formula & space group & system & method & remark & minimum Ar-O distance [angstrom] & minimum Ar-Ru distance [angstrom] & Ar–vacancy distance (vacancy on the nearest ideal Ru site) [angstrom] \\
\hline
O$_2$Ru & P4$_2$/mnm, #136 & Ar in an interstitial position ($\mathrm{Ar_{i}}$), lowest-energy site, Ar coordinated by 7 O and 1 Ru, host Ru pushed off lattice sites & r²SCAN & run without spin, though r2SCAN would give the crystal moments & 2.23 & 2.33 & 0.88 \\